Relaxed structures from a DFT study of the reaction SiH4* + F* → SiH3* + HF* on Ir(211) precovered with 12.8 F per nm²

They can include metastable forms and reference structures, such as a clean host or a free molecule. Learned potentials proposed many of the starting structures, and made any amorphous part.

A slab (F14Ir72), relaxed in rev-vdW-DF2 with the first 36 atoms held:
86
Lattice="10.5678 0 0 -2.1136 10.3543 0 0 0 25" pbc="T T F"
Ir 9.511 0.863 6
Ir 7.397 2.589 6
Ir 5.284 4.314 6
Ir 3.17 6.04 6
Ir 1.057 7.766 6
Ir -1.057 9.492 6
Ir 3.523 0 6.788
Ir 1.409 1.726 6.788
Ir -0.705 3.451 6.788
Ir 7.75 5.177 6.788
Ir 5.636 6.903 6.788
Ir 3.523 8.629 6.788
Ir 5.988 0.863 7.575
Ir 3.875 2.589 7.575
Ir 1.761 4.314 7.575
Ir -0.352 6.04 7.575
Ir 8.102 7.766 7.575
Ir 5.988 9.492 7.575
Ir 0 0 8.363
Ir 8.454 1.726 8.363
Ir 6.341 3.451 8.363
Ir 4.227 5.177 8.363
Ir 2.114 6.903 8.363
Ir 0 8.629 8.363
Ir 2.466 0.863 9.151
Ir 0.352 2.589 9.151
Ir 8.806 4.314 9.151
Ir 6.693 6.04 9.151
Ir 4.579 7.766 9.151
Ir 2.466 9.492 9.151
Ir 7.045 0 9.938
Ir 4.932 1.726 9.938
Ir 2.818 3.451 9.938
Ir 0.705 5.177 9.938
Ir -1.409 6.903 9.938
Ir 7.045 8.629 9.938
Ir 9.503 0.846 10.682
Ir 7.37 2.581 10.702
Ir 5.258 4.291 10.739
Ir 3.151 6.015 10.733
Ir 1.039 7.737 10.734
Ir -1.058 9.464 10.709
Ir 9.846 3.427 11.438
Ir 1.402 1.693 11.477
Ir 7.723 5.172 11.477
Ir 5.623 6.899 11.506
Ir 3.517 8.623 11.505
Ir 1.398 10.341 11.507
Ir 5.983 0.871 12.302
Ir 1.758 4.319 12.35
Ir -0.32 6.039 12.346
Ir 8.115 7.759 12.31
Ir 5.995 9.498 12.325
Ir 3.85 2.598 12.363
Ir 8.453 1.719 13.048
Ir 8.433 10.351 13.031
Ir 6.385 3.495 13.062
Ir 4.272 5.233 13.063
Ir 2.173 6.962 13.061
Ir 0.036 8.68 13.057
Ir 0.291 2.55 13.742
Ir 8.819 4.256 13.731
Ir 2.418 0.869 13.803
Ir 6.722 6.063 13.788
Ir 4.618 7.811 13.797
Ir 2.492 9.533 13.793
Ir 7.065 0.1 14.573
Ir 4.878 1.64 14.61
Ir 2.645 3.311 14.624
Ir 0.548 4.973 14.631
Ir 9.07 6.755 14.593
Ir 7.138 8.661 14.579
F 3.954 4.885 15.09
F 1.855 6.563 15.074
F -0.196 8.293 15.101
F 6.217 3.171 15.151
F 1.919 0.441 15.627
F 6.381 5.669 15.642
F 2.176 9.106 15.635
F 4.382 7.524 15.682
F 6.537 10.156 15.915
F 6.048 0.696 16.227
F 3.76 2.411 16.184
F -0.59 5.794 16.229
F 7.945 7.794 16.217
F 1.542 4.056 16.26
